PbSnO2 (space group R3m) by PBE0@PBE => computed minimum vertical band gap 2.579 eV
Zr4TaC5 (space group I4/mmm), +0.8% uniaxial strain parallel to [100] by PBEsol => electronic density of states near the Fermi level (within about 0.2 eV) 0.205 states/eV per atom, strain energy 0.993 meV per atom, uniaxial tensile stress (negative in compression) 3.359 GPa
WMoS4 (space group P-6m2), biaxially strained by +2% in the (0001) plane, cell otherwise fixed by GFN1-xTB (tight binding) (remark: doubtful: it relaxed to a cell whose proportions differ from the given one's by over 8%) => strain energy 9.061 meV per atom, mean biaxial stress (tension positive) 4.034 GPa
CsAu3SbCl (space group P3m1) by PBEsol => average electron effective mass 0.20 m₀
berthierite (FeSb2S4) by PBE0 => computed Eg 2.3 eV
Ti6Fe7Ga16 (space group I4/mmm) by PBE => net spin moment 0.1 μB/atom
La4Rh3 (space group I-43d), ε_biax = +1.5% in the (110) plane by PBE => computed Eg 0.0 eV
Al2PSb (space group R3m), ε_biax = -1.6% in the (0001) plane by revPBE => computed Eg 0.4 eV
Ge4S7Se (space group R3m), lattice fixed to that of Sn4S7Se by PBE => mean nearest-neighbour distance 2.514 Å, Ge-site bond length averaged over the 6 nearest neighbours 2.550 Å
Y2PTe2S (space group P-3m1) by PBEsol => E_form -1.0 eV/atom
AlB7N8 (space group Cmm2), uniaxially strained by -1.5% along [100], zero transverse strain by PBE+D3(BJ) => directionally averaged hole effective mass (harmonic mean) 1.264 m₀, strain energy 5.295 meV per atom, uniaxial tensile stress (negative in compression) -11.89 GPa
SnO2 (space group Fd-3m), at 1.5 GPa by WC => average electron effective mass 0.26 m₀; vs observed: SnO2 (P42/mnm) at ambient pressure: electron mass 0.3 m_e (density-of-states)